| crystal | symmetry | system | observed | method | result |
|---|---|---|---|---|---|
| SrCaBeZnSi₂ | P2₁/m, No. 11 | NSP calculation | - | r2SCAN meta-GGA | volume 21.4 Å³ per atom |
| Li6Cu3Ga | P-6m2 | - | - | DFT (PBE) | formation energy 0.01 eV per atom |
| NaCu₃TiS₄ | P4̄3m, No. 215 | - | - | DD-r²SCANH with spin-orbit coupling | calculated band gap 3.01 eV |
| Na₂SrCdAs₂ | Pmc2₁, No. 26 | - | - | r²SCAN+rVV10 | bulk modulus 40 GPa |
| BaCuSF | Cmcm | - | BaCuSF (P4/nmm): band gap = 3.2 eV (298 K, bulk sample, undoped) | r²SCANh | calculated least direct gap 2.12 eV; density 4.63 g/cm³ |
| Zn₃Al₂Te₆ | R3, No. 146 | - | - | HSEsol | formation energy -0.56 eV per atom |
| Cr₃WO₆ | R3, No. 146 | - | - | r²SCAN+U | density 7.04 g/cm³; energy above competing phases 83 meV/atom |
| pyrochlore lutetium hafnate | Fd3̄m, No. 227 | - | - | r²SCANh | formation energy -3.79 eV per atom |